Formula & Case & Functional & Remark & avg. Cl bond length (Cl CN = 3, positive polar face) [Å] & Average q_Bader of Cl bound to 3 cations (P+ face) [e] & avg. O bond length (O CN = 2, positive polar face) [Å] & Average q_Bader of O bound to 2 cations (P+ face) [e] & avg. O bond length (O CN = 3, positive polar face) [Å] & Average q_Bader of O bound to 3 cations (P+ face) [e] \\
\hline
unsupported 5-cation-layer (111) slab cleaved from ferroelectric o-ZrO₂ (Pca21) & polar along c, each face carrying 1 HCl per 46 Å² surface cell & r2SCAN+rVV10 & not checked against measurements; it may have no barrier to the lower form; only metastable & 2.80 & -0.74 & 2.02 & -1.27 & 2.14 & -1.33 \\